Calculated properties

With r2SCAN, we obtain for DyCoIn5 (space group P4/mmm, no. 123) a cell volume per atom of 22 A^3/atom.

With PBEsol, we obtain for TiFeCoAl (space group P4/nmm) a ρ_calc of 6.66 g/cc and a N(EF) of 0.13 per eV per atom.